Calculated properties

gaseous LaCl2(SMe), name: dichloro(methanethiolato)lanthanum
functional: ωB97M-V//ωB97X-D3(BJ)
La 5d share of the extra electron's orbital in the relaxed anion: 45 %
La 6s share of the extra electron's orbital in the relaxed anion: 40 %
share of the extra electron's orbital in the relaxed anion that lies outside the free atoms' occupied shells: 14 %
root-mean-square radius of the extra electron's orbital in the relaxed anion: 2.4 Å

free-standing ($\bar{1}$01) slab of monoclinic (P21/c) HfO$_{2}$ with 8 cation layers, bare 2×1 slab
functional: r2SCAN on r2SCAN+rVV10 geometries
remark: not checked against measurements
surface energy (mean of both faces): 1.62 J/m²
energy relative to the bulk monoclinic (P21/c) phase: 437.3 meV per cation
magnitude of the difference between its faces' vacuum levels: 0.00 eV